When an N atom (bonded to 2 C and Hf; one of 3 alike) of intact adsorbed Hf(NEtMe)4 on α-cristobalite SiO2(101) with 4.9 F per nm² (coverage 0.61 per nm²) is calculated with PBEsol ΔSCF on r²SCAN+rVV10 geometries (remark: not checked against measurements), the N 1s binding energy shift vs. N bound to 2 C and Hf in gaseous TEMAH is 0.58 eV. When an N atom (bonded to 3 Ga at 1.94 to 1.95 Å and 1 Ge at 2.02 Å; bonded to the added Ge; 1.6 Å into the GaN from the interface at the Ga face (0001) of GaN) at a Ga dangling bond (backed by three N) with Ge in place of the Ga (charge 0; 0.6 Å into the GaN from the interface at the Ga face (0001) of GaN) in a stack of Al2SiO5 on GaN(0001) is calculated with HSE06 ΔSCF (remark: atoms' shifts narrowly missed their lab check; one small model of the interface), the ΔEB(N 1s) relative to the same atom in the defect-free system is -0.06 eV. When W in an interstitial position (W_i) in wurtzite GaN (space group No. 186) (charge 0, atom: N with 4 Ga at 1.95 to 1.96 Å, 4.2 Å from the defect) is calculated with HSE06 ΔSCF on r²SCAN geometries (remark: such values missed their lab check; metastable, as the same atoms form a lower defect), the change in nitrogen 1s binding energy from its perfect-crystal value is 0.15 eV. We ran r²SCAN ΔSCF on r²SCAN+rVV10 geometries on an N atom (bonded to C and W) of intact adsorbed W(NtBu)2(NMe2)2 on uncovered, distorted (100) face of TaN in its cubic phase (at a coverage of 0.65/nm²) (remark: not checked against measurements; the thin slab distorts; the surface is metastable, as it has a lower form; the slab is probably too thin, so it may be 0.4 eV off; at best metastable, as a reacted form is lower; a bond of the surface opens) and found that its core-level N 1s binding-energy shift (relative to N bonded to C and W in gaseous W(NtBu)2(NMe2)2, after adding the adsorbate-free surface's work function) is -1.90 eV, its initial-state part of the N 1s shift (relative to N bonded to C and W in gaseous W(NtBu)2(NMe2)2, after adding the adsorbate-free surface's work function) is 0.25 eV and its final-state (screening) part of the N 1s shift (relative to N bonded to C and W in gaseous W(NtBu)2(NMe2)2, after adding the adsorbate-free surface's work function) is -2.15 eV. We ran r²SCAN ΔSCF on the N–O complex (NP–OP) in zinc-blende InP (space group No. 216) (charge +1, atom: N with 4 In at 2.19 to 2.28 Å, part of the defect) (remark: such values missed their lab check; one k-point can split like atoms by about 0.3 eV) and found that its N 1s BE shift referenced to the nitrogen-on-phosphorus defect with charge 0 is 0.35 eV, its initial-state component of the N 1s XPS chemical shift, referenced to nitrogen substituting for phosphorus in the 0 charge state is 0.36 eV and its N 1s XPS shift due to final-state effects (referenced to nitrogen substituting for phosphorus in the 0 charge state) is -0.01 eV. When Zr on Al's site next to interstitial N in wurtzite AlN (space group P63mc) (charge -2, atom: N with 5 Al at 1.94 to 2.05 Å, 1 Zr at 2.12 Å and 3 N at 2.28 to 2.31 Å, part of the defect) is calculated with r²SCAN ΔSCF (remark: such values missed their lab check), the change in nitrogen 1s binding energy from its perfect-crystal value is -3.12 eV, the N 1s initial-state CLS vs. defect-free bulk is -2.80 eV and the final-state relaxation contribution to the N 1s BE shift from the perfect-lattice value is -0.32 eV. When an N atom (bonded to 3 Si at 1.73 to 1.77 Å; 3.2 Å from the defect's centre; 5.2 Å into the amorphous Si3N4 from the other interface) at a Si dangling bond (backed by three N) (charge -1; 5.4 Å into the amorphous Si3N4 from the interface) in a stack of SiO2 over Si3N4 (model #2) is calculated with PBEsol ΔSCF on HSE06 geometries (remark: atoms' shifts narrowly missed their lab check; one small model of the interface; the defect has rebonded away from its first site), the ΔEB(N 1s) relative to the same atom in the defect-free system is -0.21 eV, the ΔEB^initial(N 1s) vs. the same atom without the defect is -0.21 eV and the final-state term of ΔEB(N 1s) relative to the same atom in the defect-free model is 0.00 eV. When an N atom (bonded to 3 Ga at 1.87 to 1.94 Å and 1 Ge at 2.03 Å; bonded to the added Ge; 1.6 Å into the GaN from the interface at the Ga face (0001) of GaN) at a Ga dangling bond (backed by three N) with Ge in place of the Ga (charge 0; 0.4 Å into the GaN from the interface at the Ga face (0001) of GaN) in a stack of SiO2 on polar GaN surfaces is calculated with HSE06 ΔSCF (remark: atoms' shifts narrowly missed their lab check; one small model of the interface), the ΔEB(N 1s) with respect to the mean EB inside the GaN without the defect is -0.60 eV. When an N atom (bonded to 2 Al at 1.76 to 1.83 Å and 1 Ga at 1.89 Å; 2.8 Å from the defect's centre; 1.2 Å into the Al0.25Ga0.75N from the interface at the N face (000-1) of Al0.25Ga0.75N) at an N vacancy (charge +3; 3.3 Å into the Al0.25Ga0.75N from the interface at the N face (000-1) of Al0.25Ga0.75N) in a stack of Si3N4 on polar Al0.25Ga0.75N surfaces is calculated with r²SCAN ΔSCF on HSE06 geometries (remark: atoms' shifts narrowly missed their lab check; one small model of the interface; not converged with the cell's size), the ΔEB(N 1s) relative to the same atom in the defect-free system is -0.65 eV. When an N atom (in C7H11HfN; bonded to 2 C and Hf, and to Zr of the surface) of the adsorbed product of the step O-H* + O-Hf(C5H5)(NMe2)2* → (O)2Hf(C5H5)(NMe2)* + HNMe2 (earlier: HfCp(NMe2)3 binds at O-H and loses NMe2 as HNMe2) on hydroxylated m-ZrO2(001) at a bridging OH coverage of 7.5 nm⁻² (at a coverage of 0.93/nm²) is calculated with r²SCAN ΔSCF on r²SCAN+rVV10 geometries (remark: not checked against measurements; the product may have lower forms), the core-level shift of N 1s, referenced to N bonded to 2 C and Hf in isolated HfCp(NMe2)3, mean of 3 such atoms is -0.04 eV, the initial-state part of the N 1s shift relative to N bonded to 2 C and Hf in gaseous HfCp(NMe2)3, a mean over 3 such atoms is 0.95 eV and the final-state (screening) part of the N 1s shift relative to N bonded to 2 C and Hf in gaseous HfCp(NMe2)3, a mean over 3 such atoms is -0.99 eV. When an N atom (bonded to 1 H at 1.02 Å and 2 Si at 1.77 to 1.79 Å; bonded to the added H; 0.4 Å into the Si from the interface) at interstitial H (charge +1; 0.4 Å into the amorphous Si3N4 from the interface) in a stack of (001)Si/Si3N4 structure is calculated with PBEsol ΔSCF on HSE06 geometries (remark: atoms' shifts narrowly missed their lab check; one small model of the interface; a bond of the stack has broken), the ΔEB(N 1s) relative to the same atom in the defect-free system is 0.65 eV, the ΔEB^initial(N 1s) vs. the same atom without the defect is 0.64 eV and the final-state term of ΔEB(N 1s) relative to the same atom in the defect-free model is 0.01 eV. When Si on B's site next to interstitial H in h-BN (space group P63/mmc) (at the measured lattice, charge 0, atom: N with 2 B at 1.43 Å and 1 Si at 1.68 Å, 1.7 Å from the defect) is calculated with HSE06 ΔSCF on r²SCAN geometries (remark: such values missed their lab check), the change in nitrogen 1s binding energy from its perfect-crystal value is -0.37 eV.